First-principles data

[DFT (r2SCAN)] Mg2Ir (I4/mmm), (001) face: surface formation energy = 0.6 J/m²
[DFT (r2SCAN)] Sc2In3 (P4/m), (100) face: surface formation energy = 1.0 J/m²
[DFT (r2SCAN)] Ca3Cu2Al7 (R-3m), (0001) face: surface formation energy = 1.0 J/m²
[DFT (r2SCAN)] ZnAl2GeN4 (Pmn2_1), (230) face: surface formation energy = 2.1 J/m²
[DFT (r2SCAN)] MnPd4Al3 (R-3m), (11-20) face: surface formation energy = 1.4 J/m²
[DFT (r2SCAN)] Ta2W4Mo (R-3m), (10-14) surface: surface formation energy = 3.6 J/m²
[DFT (r2SCAN)] scheelite-type SmVO4, (001) face: surface formation energy = 0.8 J/m²
[r²SCAN+rVV10] Sc3Cu2Ga (P-3m1), (12-34) face: surface formation energy = 1.7 J/m²